Computed values

At the scalar-relativistic r2SCAN level, an isolated pair of neutral Ne and I atoms (lowest electronic state found, positive if the I end is positive) shows a dipole moment (0.5 Å apart) of 0.48 D, a dipole moment (0.6 Å apart) of 2.01 D, a dipole moment (0.7 Å apart) of 1.36 D, a dipole moment (0.8 Å apart) of 0.45 D, a dipole moment (0.9 Å apart) of -0.31 D and a dipole moment (1 Å apart) of -1.14 D.